Simulation summary

Calculations on monoclinic Mg4Zn2S4TeSe (Cm) with DFT (r2SCAN) yield a lowest Γ-point phonon frequency excluding acoustic modes (imaginary reported as negative) of 63.25 cm^-1. Calculations on hafnon (hafnium silicate) (+1.5% [001] uniaxial strain) with DFT (PBEsol) yield a lowest Γ-point phonon frequency excluding acoustic modes (imaginary reported as negative) of 139.3 cm^-1. With DFT (r2SCAN), we obtain for rhombohedral BaBi2Al2O7 (R32) a lowest Γ-point phonon frequency excluding acoustic modes (imaginary reported as negative) of 33.03 cm^-1. Calculations on delafossite ScCuO2 (R-3m) (-0.8% [1-100] uniaxial strain) with DFT (PBEsol) yield a lowest Γ-point phonon frequency excluding acoustic modes (imaginary reported as negative) of 133.6 cm^-1, an average high-frequency dielectric constant of 6.136 and a directionally averaged long-wavelength refractive index of 2.477. Calculations on MoIr2Zn (P4/mmm) with PET-OMat-S (machine-learned potential) yield a lowest Γ-point phonon frequency excluding acoustic modes (imaginary reported as negative) of 102.6 cm^-1. Calculations on orthorhombic MgZr3Au2NiAl2 (Amm2) with PET-OMat-S (machine-learned potential) yield a lowest Γ-point phonon frequency excluding acoustic modes (imaginary reported as negative) of 82.35 cm^-1. Calculations on InGa3As3N (Pm) (+1.2% uniaxial strain along [001]) with DFT (r2SCAN) yield a lowest Γ-point phonon frequency excluding acoustic modes (imaginary reported as negative) of 59.35 cm^-1. Calculations on orthorhombic ordered Mg0.5Hg0.5Te (Pmn21) (under 3 GPa pressure) with hybrid DFT (HSE06) yield a lowest Γ-point phonon frequency excluding acoustic modes (imaginary reported as negative) of 19.09 cm^-1. With DFT (r2SCAN), we obtain for tetragonal V3TiRh2 (P4mm) a lowest Γ-point phonon frequency excluding acoustic modes (imaginary reported as negative) of 91.86 cm^-1. Calculations on rhombohedral ordered ZnS0.6Se0.4 (R3m) with DFT (r2SCAN) yield a lowest Γ-point phonon frequency excluding acoustic modes (imaginary reported as negative) of 43.37 cm^-1, a Tr(κ_L)/3 at 300 K of 13.75 W/mK, a κ_ph(300 K) perpendicular to the c axis of 14.95 W/mK and an average κ_L at 300 K (isotopically pure) of 14.37 W/mK. With DFT (PBEsol), we obtain for TiTaGe (Pmmn) a lowest Γ-point phonon frequency excluding acoustic modes (imaginary reported as negative) of 102.3 cm^-1, a λ_e-ph of 0.403 and an electron MFP at 300 K of 5.254 nm. With DFT (r2SCAN), we obtain for Sn3Si7 (I-4m2) (at 1 GPa) a lowest Γ-point phonon frequency excluding acoustic modes (imaginary reported as negative) of 36.58 cm^-1. Calculations on orthorhombic fluorine (Cmce) (under 2 GPa pressure) with rVV10 yield a lowest Γ-point phonon frequency excluding acoustic modes (imaginary reported as negative) of 53.34 cm^-1. With rVV10, we obtain for orthorhombic antimony trifluoride (Ama2) (under 2 GPa pressure) (remark: doubtful: it relaxed to a cell whose proportions differ from the given one's by over 8%) a lowest Γ-point phonon frequency excluding acoustic modes (imaginary reported as negative) of 59.30 cm^-1. Calculations on monoclinic Ba2LaZrO6 (C2/m) (-0.8% [010] uniaxial strain) with DFT (r2SCAN) yield a lowest Γ-point phonon frequency excluding acoustic modes (imaginary reported as negative) of 67.44 cm^-1. Calculations on triclinic P2OSeS (P1) (lattice parameters set to As2OSeS values) with DFT (r2SCAN) yield a lowest Γ-point phonon frequency excluding acoustic modes (imaginary reported as negative) of 43.92 cm^-1.